First-principles data

Crystal  Symmetry  System  Theory  Remark  Result
Zr₂AuAl₂ intermetallic  P4/mbm, No. 127  -  r2SCAN-L  -  computed bandgap 0.00 eV
cesium cadmium thallium chloride (CsCdTlCl₆)  P312, No. 149  -  GGA-PBEsol  -  E_form -1.21 eV per atom
RuPt3  -  (110) film, about 10 Å thick ({100} on the underlying cubic axes)  r²SCAN  -  density of states within about 0.2 eV of the Fermi energy 1.203 states/eV per atom
TlNiGaF6  P312  (11-20) surface, 7.8 Å film  r²SCAN  -  ionization potential 6.94 eV
hafnium tungsten silicide (HfWSi)  Pnma, No. 62  Ni substituting for W (Ni_W), 1 in 8  HSE  -  substitutional energy 0.30 eV
YTi₂Fe₉ intermetallic  R3̄m, No. 166  neutral Fe vacancy (V_Fe) (12-fold site), 36-atom cell, from the pure elements  PET-OMat-S (machine-learned potential)  doubtful: a label or description may not fit the structure that was computed  formation energy E_f 1.27 eV
tungsten molybdenum aluminum nitride (WMoAl₂N₄)  P3m1, No. 156  C substituting for N (C_N) (next to 4 Al), 1 in 16  GGA-PBEsol  -  substitutional energy 4.34 eV
Co₂Ge₃O₈  C2/m, No. 12  Al substituting for Ge (Al_Ge) (site 2 of 2), 1 in 6  optPBE-vdW  -  total spin moment per cell 13 μ_B; maximum site-projected spin moment 2.680 μ_B